N2 Ti1 Zr2 (space group C2/m, #12)
functional: r2SCAN-L
density of states within about 0.2 eV of the Fermi level: 0.418 states/eV per atom

Al8 Ir2 Rh1, (001) film, thickness ≈ 11 Å, indices referred to the ordered cell, Ti substituted for the outermost Al
functional: HSEsol
density of states within about 0.2 eV of the Fermi level: 0.224 states/eV per atom
spin polarisation near the Fermi level: 10.79 %
largest spin moment on one atom: 1.016 μB

Al3 Nb2 (space group C2/m, #12), (100) surface plane, 6.9-Å-thick slab
functional: r2SCAN meta-GGA
density of states within about 0.2 eV of the Fermi level: 0.422 states/eV per atom

As4 La5 S1 (space group I4/mmm, #139), (110) surface plane, 9.1-Å-thick slab
functional: DFT (PBEsol)
density of states within about 0.2 eV of the Fermi level: 0.288 states/eV per atom

ScPt3Al2 (space group P63/mmc), (10-10) surface, 7.4 Å film
functional: DFT-LDA
density of states within about 0.2 eV of the Fermi level: 0.689 states/eV per atom

Pd3In2As (space group Cmc21), (010) surface, 10.2 Å film
functional: r2SCAN meta-GGA
density of states within about 0.2 eV of the Fermi level: 0.522 states/eV per atom

Sc2RuNi (space group Fm-3m), (110) surface, 4.4 Å film
functional: r2SCAN meta-GGA
remark: doubtful
density of states within about 0.2 eV of the Fermi level: 0.591 states/eV per atom

TaV2Fe3 (space group P4/mmm)
functional: DFT (PBEsol)
density of states within about 0.2 eV of the Fermi level: 0.837 states/eV per atom
shear modulus (Hill average): 102.3 GPa
Young's modulus (Hill average): 270.8 GPa
elastic constant C11: 445.7 GPa
elastic constant C12: 159.4 GPa
elastic constant C13: 166.7 GPa

Cu5 Pd7, (100) film, film thickness ca. 7 Å, Miller–Bravais indices {10-10} in the hexagonal parent, Zn substitution at the outermost Cu positions
functional: r2SCAN meta-GGA
density of states within about 0.2 eV of the Fermi level: 0.970 states/eV per atom

Ga1 Ni1 Sc2 (space group P4/mmm, #123), (110) surface plane, 9.1-Å-thick slab
functional: DFT (PBEsol)
density of states within about 0.2 eV of the Fermi level: 0.817 states/eV per atom

UAu2Al2 (space group Cmme)
functional: PBEsol+SOC
remark: not the ground state
density of states within about 0.2 eV of the Fermi level: 1.654 states/eV per atom
largest spin moment on one atom: 1.779 μB
largest orbital moment on one atom, in size: 3.134 μB

Ag1 Ca2 (space group I4/mmm, #139), (100) surface plane, 5.5-Å-thick slab
functional: r2SCAN meta-GGA
remark: doubtful
density of states within about 0.2 eV of the Fermi level: 0.853 states/eV per atom

Ni2 Sc1 Ti1 (space group P4/mmm, #123), (110) surface plane, 4.3-Å-thick slab
functional: HSE06 hybrid DFT
density of states within about 0.2 eV of the Fermi level: 0.747 states/eV per atom

Mo1 Ni1 Ti2 (space group P4/mmm, #123)
functional: DFT (PBEsol)
density of states within about 0.2 eV of the Fermi level: 0.924 states/eV per atom
shear modulus (Hill average): 50.33 GPa
Young's modulus (Hill average): 137.8 GPa
elastic constant C11: 256.7 GPa
elastic constant C12: 164.8 GPa
elastic constant C13: 112.1 GPa

Al2 Cu3 Pd4 (space group P-3m1, #164)
functional: r2SCAN+SOC
density of states within about 0.2 eV of the Fermi level: 0.199 states/eV per atom

Sn1 Te3 (space group P4/nmm, #129), (100) surface plane, 11.0-Å-thick slab
functional: rev-vdW-DF2
remark: doubtful
density of states within about 0.2 eV of the Fermi level: 0.337 states/eV per atom